- SnSSe [C2/m], +2% uniaxial deformation along [010], cell otherwise fixed: PBE+D3(BJ) mean nearest-neighbour distance 2.633 Å, shortest Se–X distance (X in the first shell) 2.700 Å, largest Se–ligand distance in the first coordination shell 2.721 Å
- AgCo [Pm-3m]: LDA magnetization M 0.88 Bohr magnetons per atom
- TaNb<sub>4</sub>N<sub>5</sub> [P-6m2]: RPBE electronic DOS in a window of about ±0.2 eV centered on the Fermi energy 0.091 states/eV per atom
- Ti<sub>2</sub>Hf<sub>3</sub>N<sub>5</sub> [R-3m], ε<sub>biax</sub> = -2.4% in the (0001) plane: RPBE electronic DOS in a window of about ±0.2 eV centered on the Fermi energy 0.387 states/eV per atom
- NbScCa<sub>2</sub>O<sub>6</sub> [P4/mmm]: SevenNet-0+D3(BJ) (machine-learned potential) atomic volume 13.1 Å3/atom
- CuGaInO<sub>4</sub> [R3m]: PBE crystallographic density D<sub>x</sub> 6.156 g/cm^3, mean nearest-neighbour distance 1.995 Å, a 3.426 Å, c lattice constant 24.84 Å, average distance from the Cu site to its 4 nearest neighbors 2.000 Å
- CdZnCl4, sheet, +0.5% biaxial strain in its plane: PBE EA 3.88 eV
- MoBi<sub>2</sub>O<sub>6</sub> [Cmce], P = 4 GPa: HSE06@PBE (remark: doubtful: the step to a band edge, which was taken from another method's bands, may not hold here) theoretical energy gap 0.62 eV; vs observed: MoBi2O6 (Pca21) at ambient pressure: band gap = 2.7 eV (approximate value)
- CuAu-ordered GaAlN2 [P-4m2]: r²SCAN theoretical direct band gap 3.362 eV
- VNbO4 [Pc]: PBE ΔE<sub>f</sub> -2.57 eV/atom
- AlGaAs<sub>2</sub> [F-43m]: HSE06 (remark: doubtful: it includes the strain energy of another functional's geometry) energy difference ΔE with respect to the R3m ordered configuration 0.004 meV per atom
- Al<sub>2</sub>Ga<sub>3</sub>Sb<sub>5</sub> [R3m], ε_[1-100] = +3%, uniaxial: PBEsol mean strain normal to the load axis -0.691 %